Within DFT (r2SCAN), Mn2FeCoNi (space group Cmmm, #65) is found to have a total magnetic moment per atom of 0.00 Bohr magnetons per atom.
chalcopyrite ZnGeAs2 was studied in DFT (r2SCAN), where its total magnetic moment per atom equals 0.00 Bohr magnetons per atom.
Within hybrid DFT (HSE06), In2AlAsTe3 (space group Pm) is found to have a total magnetic moment per atom of 0.00 Bohr magnetons per atom.
LiNiO2 (space group I41/amd, #141) was studied in r2SCAN+U, where its total magnetic moment per atom equals 0.25 Bohr magnetons per atom.